compound	symmetry	method	energy relative to the P42/mnm phase [meV per atom]
rock salt zinc oxide	No. 225	r2SCAN+rVV10	39.78